Calculated properties

According to r²SCAN, the O_N–P_Si pair in beta-Si3N4 (charge -2, C1 symmetry) has a mean distance from O to 2 Si neighbours (for the defect's O) of 1.633 Å and a net spin moment of 0 μB.
According to HSE06 at r2SCAN's lattice, the Al_Si–O_C pair in 4H-SiC (4H polytype, charge -1, C1 symmetry) (remark: the structure may be metastable in r2SCAN) has a mean distance from O to 2 Si neighbours (for the defect's O) of 1.728 Å.
At the PBEsol at r2SCAN's lattice level, the O_i–O_i pair in Si (charge 0, Cs symmetry) shows a mean distance from O to 2 Si neighbours (for one of the defect's two O, 64-site cell, one k-point) of 1.653 Å and a mean distance from O to 2 Si neighbours (for the other of the defect's two O, 64-site cell, one k-point) of 1.661 Å.
According to HSE06 at r2SCAN's lattice, the N_O–O_N pair in sinoite (Si2N2O) (charge -2, C1 symmetry) (remark: the structure may be metastable in r2SCAN) has a mean distance from O to 2 Si neighbours (for the defect's O) of 1.781 Å.